InGaZnO4 with an amorphous structure, H atom (of a hydroxyl; nearest O at 0.986 and 1.79 Å; its O has Zn at 1.94 Å (which has 4 O), In at 2.14 Å (6 O), Zn at 2.14 Å (5 O)) at interstitial H (charge +1; as a hydroxyl; nearest metals In at 2.4 Å, Zn at 2.5 Å, Zn at 2.6 Å, In at 2.6 Å and Ga at 2.7 Å)
functional: LAK on r²SCAN geometries
remark: such values missed their lab check, which had only other elements; a learned potential made the glass
²H NMR quadrupolar coupling parameter C_Q: 0.226 MHz
EFG asymmetry parameter η: 0.09

amorphous In-Ga-Zn-O (In:Ga:Zn = 1:2:1), H atom (neighbours Ga at 1.65 Å (which has 3 O), In at 1.84 Å (5 O); nearest O at 2.53 and 2.54 Å) at an O vacancy holding one H (charge +1; as H on metal; the missing O was bonded to 1 In and 2 Ga; nearest metals Ga at 1.8 Å, In at 1.9 Å, Ga at 2.2 Å, Ga at 3.6 Å and Ga at 3.7 Å)
functional: HSE06 on r²SCAN geometries
remark: such values missed their lab check, which had only other elements; a learned potential made the glass; includes a lasting rearrangement of the glass
²H NMR quadrupolar coupling parameter C_Q: 0.092 MHz
EFG asymmetry parameter η: 0.27

amorphous In-Zn-O with In:Zn = 1:3, H atom (neighbours Zn at 1.71 Å (which has 5 O), Zn at 1.72 Å (4 O); nearest O at 2.33 and 2.62 Å) at interstitial H (charge -1; as H on metal; nearest metals Zn at 1.7 Å, Zn at 1.7 Å, In at 2.6 Å, Zn at 2.8 Å and Zn at 3.0 Å)
functional: LAK on r²SCAN geometries
remark: such values missed their lab check, which had only other elements; a learned potential made the glass; usually not the lowest form at this charge; includes a lasting rearrangement of the glass
²H NMR quadrupolar coupling parameter C_Q: 0.064 MHz
EFG asymmetry parameter η: 0.27

amorphous Ga-Zn-O with Ga:Zn = 1:5, H atom (neighbours Ga at 1.62 Å (which has 3 O), Zn at 1.79 Å (3 O); nearest O at 2.75 and 2.77 Å; H at 1.86 Å) at an O vacancy holding two H (charge +2; as one H on metal and a hydroxyl; the missing O was bonded to 2 Ga and 1 Zn; nearest metals Ga at 1.4 Å, Zn at 1.9 Å, Ga at 2.3 Å, Zn at 3.6 Å and Zn at 3.6 Å)
functional: LAK on r²SCAN geometries
remark: such values missed their lab check, which had only other elements; a learned potential made the glass; includes a lasting rearrangement of the glass
²H NMR quadrupolar coupling parameter C_Q: 0.075 MHz
EFG asymmetry parameter η: 0.35

amorphous In-Ga-Zn-O (In:Ga:Zn = 5:1:6), H atom (neighbours Zn at 1.82 Å (which has 4 O), Zn at 1.83 Å (3 O), In at 2.23 Å (5 O); nearest O at 2.44 and 2.50 Å; H at 2.23 Å) at an O vacancy holding two H (charge 0; as two H on metals; the missing O was bonded to 1 In and 3 Zn; nearest metals Zn at 1.9 Å, Zn at 1.9 Å, In at 2.1 Å, Zn at 2.2 Å and In at 3.6 Å)
functional: HSE06 on r²SCAN geometries
remark: such values missed their lab check, which had only other elements; a learned potential made the glass
²H NMR quadrupolar coupling parameter C_Q: 0.041 MHz
EFG asymmetry parameter η: 0.70

amorphous In-Ga oxide (In:Ga = 1:2), H atom (of a hydroxyl; nearest O at 1.016 and 1.58 Å; its O has Ga at 1.87 Å (which has 4 O), In at 2.17 Å (6 O)) at interstitial H (charge +1; as a hydroxyl; nearest metals Ga at 2.3 Å, In at 2.5 Å, Ga at 2.7 Å, Ga at 2.8 Å and In at 3.1 Å)
functional: LAK on r²SCAN geometries
remark: such values missed their lab check, which had only other elements; a learned potential made the glass
²H NMR quadrupolar coupling parameter C_Q: 0.157 MHz
EFG asymmetry parameter η: 0.14

amorphous In-Ga-Zn oxide (In:Ga:Zn = 2:1:3), H atom (of a hydroxyl; nearest O at 0.979 and 1.95 Å; its O has Zn at 2.01 Å (which has 4 O), Zn at 2.02 Å (4 O), Zn at 2.04 Å (4 O)) at interstitial H (charge +1; as a hydroxyl; nearest metals Zn at 2.5 Å, Zn at 2.5 Å, In at 2.7 Å, Zn at 2.7 Å and In at 3.0 Å)
functional: LAK on r²SCAN geometries
remark: such values missed their lab check, which had only other elements; a learned potential made the glass
²H NMR quadrupolar coupling parameter C_Q: 0.251 MHz
EFG asymmetry parameter η: 0.02

amorphous In-Ga-Zn oxide (In:Ga:Zn = 2:2:1), H atom (of a hydroxyl; nearest O at 0.986 and 1.70 Å; its O has Zn at 1.99 Å (which has 4 O), In at 2.15 Å (6 O)) at interstitial H (charge +1; as a hydroxyl; nearest metals Zn at 2.3 Å, Zn at 2.5 Å, In at 2.7 Å, Ga at 2.9 Å and Ga at 3.0 Å)
functional: DFT (r2SCAN)
remark: such values missed their lab check, which had only other elements; a learned potential made the glass; includes a lasting rearrangement of the glass
²H NMR quadrupolar coupling parameter C_Q: 0.227 MHz
EFG asymmetry parameter η: 0.01